Calculated properties

According to scalar-relativistic r²SCAN, an isolated pair of neutral He and Co atoms (lowest electronic state found, spin-unrestricted) has a spin-squared expectation value ⟨S²⟩ at 0.05 Å of 0.75, a spin-squared expectation value ⟨S²⟩ at 0.07 Å of 0.75, a spin-squared expectation value ⟨S²⟩ at 0.1 Å of 0.75, a spin-squared expectation value ⟨S²⟩ at 0.125 Å of 0.75, a spin-squared expectation value ⟨S²⟩ at 0.15 Å of 0.75 and a spin-squared expectation value ⟨S²⟩ at 0.2 Å of 0.75. At the PBE0-D3(BJ) level, gaseous Sn(NMe2)2 shows a molecular dipole of 0.32 D, a HOMO level of -5.69 eV, a calculated energy difference between the LUMO and the HOMO of 4.20 eV, an E_ZPVE of 427.7 kJ mol⁻¹, an absolute entropy at 298 K (standard state) of 421 J/(mol K) and a calculated harmonic wavenumber of the strongest IR absorption band of 2965 cm⁻¹. At the r²SCAN-D4//ωB97X-D3(BJ) level, the gas-phase dissociative ionization e⁻ + Zr(OEt)4 → Zr(OEt)3 + OEt⁺ (rearranged) + 2 e⁻ (remark: not checked against measurements) shows an Eth (thermochemical, 0 K) of 11.02 eV. According to DFT-r2SCAN, a pair made of a nitrogen dopant on an oxygen site and hydrogen at an interstitial site in alpha-quartz silica (charge 0, C1 symmetry, atom: the defect's H, with 1 N as neighbours) has a highest single-atom vibrational wavenumber with all other atoms frozen of 3383 cm⁻¹, an Einstein-oscillator wavenumber ν̃_E for one atom vibrating along its second-stiffest axis in an otherwise rigid lattice of 1146 cm⁻¹ and an Einstein wavenumber along the softest principal axis (all other atoms fixed) of 397 cm⁻¹. According to RPBE//r²SCAN+rVV10, the reaction PC4H11O3* + PC4H10O3* → P2C8H19O5* + H2O* at a full inhibitor layer of butylphosphonic acid (bound by BuPO3H2 → PC4H10O3* + ½ H2; 5.7 per nm²) on bare (0001) face of ruthenium (1.57 nm² supercell) (remark: r2SCAN+rVV10 missed its lab check on layers' densities and losses; other bonds change too; the products may lie far above their lowest places) has an energy of reaction to the adsorbed products of 1.42 eV. According to PW6B95-D3(BJ)//ωB97X-D3(BJ), the addition reaction MoO2Br2 + H2 → MoH(O)(OH)Br2 in the gas phase (remark: not checked against measurements) has a singlet TS enthalpy relative to isolated reactants (T = 298 K) of 175.5 kJ mol⁻¹. At the PBE0-D3(BJ)//ωB97X-D3(BJ) level, the gas-phase ion-pair formation e⁻ + SbH2(tBu) → SbH(tBu)⁺ (rearranged) + H⁻ + e⁻ (remark: not checked against measurements) shows an Eth (thermochemical, 0 K) of 9.63 eV. According to rev-vdW-DF2, substitutional Ti at a lattice site 2.2 Å below the stepped Ir(211) surface (remark: this method missed its lab check on pure metals) has an energy to replace one iridium atom with titanium using the elemental solids as reservoirs of -3.02 eV and an E_seg (vs. equivalent site 4.6 Å deep, negative when this site is preferred) of -0.50 eV. According to ωB97M-V//ωB97X-D3(BJ), the gas-phase dissociative ionization e⁻ + ZrFCl → ZrCl + F⁺ + 2 e⁻ (remark: not checked against measurements; a ground state's spin is unsure) has an Eth (thermochemical, 0 K) of 24.26 eV. According to transition-state theory on r²SCAN+rVV10, bis(cyclopentadienyl)dimethylhafnium adsorbed on a full inhibitor layer of bis(dimethylamino)dimethylsilane (bound by SiMe2(NMe2)2 + H* → SiC4H12N* + C2H7N; 1.7 per nm²), less one molecule per cell, on amorphous HfO2 film surface with an areal OH density of 6.7/nm² (1.19 nm² supercell) (remark: not checked against measurements; one patch of a glass that a learned potential made; with estimated vibrations) has an Arrhenius Ea for molecular desorption at 250 °C of 1.06 eV, a log10 of the attempt frequency for molecular desorption in s⁻¹ at 250 °C of 17.8, a log10 of the first-order rate constant for molecular desorption in s⁻¹ at 150 °C of 5.2, a log10 of the first-order rate constant for molecular desorption in s⁻¹ at 250 °C of 7.6 and a log10 of the first-order rate constant for molecular desorption in s⁻¹ at 350 °C of 9.2. According to B2GP-PLYP-D3(BJ)//ωB97X-D3(BJ), bond scission in a free Ru(CO)2(N2) molecule to form Ru(CO)2 and N2 (remark: not checked against measurements) has a dissociation energy at 0 K of 0.93 eV. According to DFT-HSE06, the (100) twin grain boundary of β-Ga2O3 (remark: from thin grains and few k-points, so it can be tenths of an eV off) has a calculated energy gap Eg of 4.19 eV, an EHO − E_VBM(bulk) of 0.01 eV and a lowest unoccupied state relative to the bulk CB minimum of 0.01 eV. According to r²SCAN+rVV10//rev-vdW-DF2, C2H4 adsorbed on RhAl(110) exposing both Al and Rh atoms (remark: the same calculation in rev-vdW-DF2 missed its lab check on binding energies) has an adsorption Gibbs free energy ΔG_ads(T, p) at T = 200 °C and p = 10 Pa, harmonic approximation of -0.09 eV, an adsorption Gibbs free energy ΔG_ads(T, p) at T = 300 °C and p = 10 Pa, harmonic approximation of 0.15 eV and an adsorption Gibbs free energy ΔG_ads(T, p) at T = 400 °C and p = 10 Pa, harmonic approximation of 0.38 eV. At the B2GP-PLYP-D3(BJ)//ωB97X-D3(BJ) level, the gas-phase dissociative ionization e⁻ + Ru(acac)2(CO)2 → Ru(acac)(CO)2 + acac⁺ (rearranged) + 2 e⁻ (acac: acetylacetonato) (remark: not checked against measurements) shows an Eth (thermochemical, 0 K) of 11.56 eV. At the r²SCAN+rVV10 on rev-vdW-DF2 geometries level, an ordered monolayer of the phosphonic acid C12H27O3P (R-PO(OH)2 → RPO3H* + ½ H2, R = dodecyl) on Cu(111) (clean surface) (areal density 5.21 nm⁻², 2-molecule supercell) (remark: this kind of calculation missed its lab check; such changes were mostly too negative) shows a Φ_coated − Φ_uncoated of -1.12 eV. At the optB88-vdW//rev-vdW-DF2 level, TaCp(CO)2 adsorbed on Si-terminated TaSi2(10-12) (remark: the same calculation in rev-vdW-DF2 missed its lab check; the surface itself rearranges) shows a formation energy w.r.t. Ta(s) + CH4(g) + H2O(g) + H2(g) of 6.62 eV. According to DFT-r2SCAN, an O atom (bonded to 1 In, 1 Ga and 2 Zn; to 1 In, 1 Ga and 1 Zn without the defect; 3.62 Å from the defect) at an O vacancy (charge 0; the missing O was bonded to 1 In, 1 Ga and 1 Zn; nearest metals In at 1.8 Å, Zn at 1.9 Å, Ga at 2.3 Å, In at 2.9 Å and In at 3.5 Å) in InGaZnO4 in the amorphous phase (remark: not checked against measurements; a learned potential made the glass; with the core hole its sign may differ) has an O 1s XPS binding energy shift (initial-state approximation) referenced to the mean of all O sites in the defect-free film of 0.35 eV and an O 1s binding energy shift in the initial-state approximation, relative to the same atom without the defect of 0.08 eV. At the r²SCAN+rVV10//rev-vdW-DF2 level, NbBr3 adsorbed on the Si-terminated NbSi2(10-12) surface (remark: the same calculation in rev-vdW-DF2 missed its lab check; the surface itself rearranges) shows an adsorption energy E_ads (negative = bound) of -4.65 eV and a formation energy with Nb(s), HBr(g) and H2(g) as reference states of -5.43 eV. At the ωB97M-V/C-PCM//B3LYP-D4 with no outer waters level, the reaction [Ga(H2O)6]³⁺ + C3H3N2⁻ ⇌ [Ga(C3H4N2)(OH)(H2O)4]²⁺ + H2O in aqueous solution (ligand, in any protonation state: imidazole) (remark: the same calculation in ωB97M-V/SMD missed its lab check) shows a base-10 logarithm of the binding constant K at 25 °C of 37.8. At the a collision-limit estimate on CCSD(T)//PBE0-D3(BJ) level, the gas-phase reaction Sn(CF3)Cl3 → Sn(CF3)Cl2 + Cl (remark: not checked against measurements) shows a log10 of the upper-bound first-order rate constant (s⁻¹) in the high-pressure limit at 200 °C of -21.3, a log10 of the upper-bound first-order rate constant (s⁻¹) in the high-pressure limit at 300 °C of -14.6 and a log10 of the upper-bound first-order rate constant (s⁻¹) in the high-pressure limit at 400 °C of -9.8. According to a mean-field microkinetic model on r²SCAN+rVV10//rev-vdW-DF2 (worse than guessing on published processes), thermal ALD of RhSi on Si-terminated MnP-type RhSi(011) (axes b < a < c) from Rh(Me-amd)(CO)2, then Si2H6 (doses: 10 Pa for 2 s then 100 Pa for 10 s, with 5 s purges, Me-amd: N,N'-dimethylacetamidinate) (remark: this model missed its lab check; growth from the precursor alone may be false; the precursor already loosens a ligand as it lands; the model has no sink for the precursor's carbon, so any that stays limits growth; unlimited, CVD-like growth from an endless supply of gas, with solid C favoured) has a net growth per cycle (GPC) of Rh at 200 °C of 0.48 atoms/nm², a net growth per cycle (GPC) of Si at 200 °C of 0.64 atoms/nm², a net growth per cycle (GPC) of Rh at 300 °C of 28 atoms/nm², a net growth per cycle (GPC) of Si at 300 °C of 38 atoms/nm², a net growth per cycle (GPC) of Rh at 400 °C of 1600 atoms/nm² and a net growth per cycle (GPC) of Si at 400 °C of 2100 atoms/nm². According to LC-ωPBE-D3(BJ)/SMD//B3LYP-D4, the aqueous cleavage of the Si-C bond of Si(OH)3-C≡CH (a cluster model of a low-k film, as made or after a plasma) by F⁻ (3 further explicit waters, etchant at 1 mol/L, associative path) (remark: this method missed its lab check) has a G_rel of the reactant complex (RC) at 25 °C, with the infinitely separated reactants set to zero of 12.6 kJ mol⁻¹, a Gibbs free energy of the first transition state (Si-F bond formation) relative to the separated reactants at 25 °C of 38.9 kJ mol⁻¹, a Gibbs free energy of the first intermediate (adduct) relative to the separated reactants at 25 °C of 20.0 kJ mol⁻¹, a Gibbs energy of the second transition state relative to the separated reactants (Si-C breaks, 25 °C) of 64.2 kJ/mol, a Gibbs free energy of the second intermediate (bond cleaved, new group on the central atom) relative to the separated reactants at 25 °C of 36.9 kJ mol⁻¹ and a ΔG(separated reactants → TS3) at 25 °C with 2 H transfers in TS3 of 45.5 kJ mol⁻¹. According to r²SCAN+rVV10, the reaction Si-H* + HfCpCl3 → Si-HfCl3* + CpH (HfCpCl3 = trichloro(cyclopentadienyl)hafnium) on H-terminated Si(100)-(2×1), one H per surface dimer atom (1.18 nm² supercell) has a d(Hf–Si) of the new bond in the product of 2.65 Å. According to r²SCAN+rVV10, the reaction [C2H3O2]* + Hf(MeCp)2Me2 → Me* + [C2H3O2]Hf(MeCp)2Me (Hf(MeCp)2Me2 = dimethylbis(methylcyclopentadienyl)hafnium) at a full inhibitor layer of acetic acid (bound by AcOH + NH2* → C2H3O2* + NH3; 4.3 per nm²) on amorphous Si3N4 with 4.3×10¹⁴ cm⁻² NH2 and 4.3×10¹⁴ cm⁻² NH (1.16 nm² supercell) (remark: not checked against measurements; an unconfirmed saddle; its edge-sharing tetrahedra may be unusually reactive; one patch of a glass that a learned potential made; the slab has a lower form) has an ETS − E(separated reactants) of 1.54 eV and a ΔE‡ (from the adsorbed state) of 2.47 eV. At the DFT (LDA) level, Y-doped polar orthorhombic ZrO2 (Pca2₁) with Y on 6.25% of cation sites and charge-compensating vacancies on 1.56% of O sites ((001)-oriented film, ε = +2% (biaxial), one Zr30Y2O63 special quasirandom structure, monodomain, x1 along the long cell axis, x3 along P referenced to fluorite) (remark: not checked against measurements) shows a d33,f along the film normal of -6.39 pm/V. According to optB88-vdW//r²SCAN+rVV10, the reaction O-H* + Ru(C6H6)(chd) → O-Ru(chd)(C6H6·H)* (Ru(C6H6)(chd) = (benzene)(1,3-cyclohexadiene)ruthenium) on amorphous Al2O3 film surface with an areal OH density of 7.2/nm² (1.11 nm² supercell) (remark: r2SCAN+rVV10 missed its lab check on barriers; a lower path may exist; includes a surface proton's move; one patch of a glass that a learned potential made; the slab has a lower form) has a ΔE‡ (from the adsorbed state) of 1.90 eV. At the LAK on r²SCAN geometries level, a Ga atom (bonded to 4 O at 1.83 to 1.88 Å) in amorphous In-Ga-Zn oxide (In:Ga:Zn = 4:1:1) (defect-free, quenched sample 1) (remark: such values missed their lab check; a learned potential made the glass) shows a C_Q (e²qQ/h) of ⁷¹Ga of -12.9 MHz. According to LC-ωPBE-D3(BJ)/SMD//B3LYP-D4, aqueous-phase Si–N bond breaking by NH3 in silicon nitride modeled by the Si(NHSiH3)2(OH)-NHSiH3 cluster (1 M etchant, 3 more waters treated explicitly, associative channel) (remark: this method missed its lab check; ωB97M-V's Si-N barriers are far below those from measured etch rates) has a Δ‡G at 25 °C (greatest increase from the reactants or any preceding local minimum) of 88.4 kJ mol⁻¹ and a log10 of the pseudo-first-order Eyring rate constant per bond in s⁻¹ at 25 °C and 1 mol/L etchant of -2.7. At the r²SCAN+rVV10 level, one HF molecule in a-Si:H with 10 at.% H (H12Si108 model) (at one cell's bottleneck, in a ring of 16 Si atoms, centred 1.39 Å from the nearest atom of the undisturbed glass, closest contact H to H 1.22 Å, at the transition state) (remark: a learned potential made the glass; for the intact gas, which may also react with the glass) shows a net charge of the molecule from Bader analysis of -0.12 e, a molecular bond length d of 0.970 Å, a maximum atomic displacement of the glass of 0.76 Å and a distortion energy of the glass matrix of 0.58 eV. At the DFT-PBEsol level, the aluminum(243) surface (Fm-3m) (vicinal to (111), no surface reconstruction) (remark: not checked against measurements) shows a work function Φ of 4.2 eV. In the lab, Al (Fm-3m) shows a work function of 4.25 eV (clean surface in vacuum). At the r²SCAN + dilute-defect thermodynamics level, a silicon vacancy in titanium disilicide (Cmcm) (4-fold Wyckoff position with m2m site symmetry, lowest form of this kind found) (remark: this method missed its lab check on diffusion in compounds) shows an E_f^eff (300 °C, stoichiometric) of 0.90 eV, an Arrhenius formation energy at 300 °C in Si-rich material (0.2 at.% excess Si) of 1.35 eV and an Arrhenius formation energy at 300 °C in Ti-rich material (0.2 at.% excess Ti) of 0.06 eV. At the optB88-vdW//rev-vdW-DF2 level, the elementary step *Al(CH3CH(CH2)CH3)Cl2 → *Al(CH3CH(CH2)CH3)Cl + *Cl on NiAl(110) (Al/Ni-terminated) (remark: this method puts whole depositions too far uphill) shows a reaction energy at infinite separation of the adsorbed species of 0.44 eV.